Calculated properties

UIrAl [No. 189] by r2SCAN meta-GGA (remark: doubtful) -> formation energy from the elements -0.80 eV atom⁻¹
Fe5CoPd6 [Immm] by GGA-PBEsol -> average DOS within approximately ±0.4 eV of the Fermi level 0.780 states/eV per atom, spin polarization ratio near the Fermi energy -60.39 %, maximum local spin moment 2.998 μ_B